{"compound": "YS₂", "space_group": "No. 14", "method": "DFT-r2SCAN", "remark": "without LO-TO splitting", "highest phonon wavenumber at q = 0 (without LO–TO splitting) [cm^-1]": 401}
{"compound": "CaAgSb", "space_group": "Pnma", "system": "holes", "method": "HSE06 + spin-orbit coupling", "Seebeck coefficient α for a doping density of 1e+18/cm³ at 300 K [μV/K]": 276, "Seebeck coefficient α for a doping density of 1e+19/cm³ at 300 K [μV/K]": 110, "Seebeck coefficient α for a doping density of 1e+20/cm³ at 300 K [μV/K]": 37}